{"compound": "the aqueous conversion of [Cu(C5H7O2)2(H2O)2] (octahedral, doublet, ligand bound by 4 carbonyl O) to [Cu(C5H7O2)2] (square planar, doublet, ligand bound by 4 carbonyl O)", "system": "balanced by liquid water; ligand, in any protonation state: acetylacetonate", "method": "ωB97M-V/SMD//B3LYP-D4 with no outer waters", "remark": "not checked against measurements", "standard Gibbs free energy change at 25 °C [kJ mol⁻¹]": -6.0}
{"compound": "diffusion of the interstitial C along the coincidence interface of Si-terminated CoSi2(111) with β-Si3N4(0001)", "system": "matched at 4:1 surface cells, rotated by 0°, Si3N4 strained by -1.2% and -1.2%", "method": "RPBE", "remark": "the same calculation in r2SCAN missed its lab check; an idealized interface; depends on the coverage, as the cell is narrow", "Em along [-101] [eV]": 1.46, "Em along [1-21] [eV]": 1.46}